DFT results

Crystal & Space group & Method & Remark & E$_{mix}$ (ref. SiO$_2$ and GeO$_2$, both C2/c) [meV atom⁻¹] \\
\hline
Ge$_3$O$_8$Si & Cc & DFT-HSE06 & doubtful: it includes the strain energy of another functional's geometry & 5.200 \\